Simulation summary

compound	system	functional	remark	strongest-binding-site segregation energy, relative to the most stable site in bulk Ir (negative if bound) [eV]
nitrogen at a Σ5 coincidence-site-lattice symmetric tilt boundary in fcc Ir, (210) plane and [001] tilt axis	number of solute atoms per unit GB area = 1.21 nm⁻²	DFT-PBEsol	the same calculation in r2SCAN missed its lab check	-1.41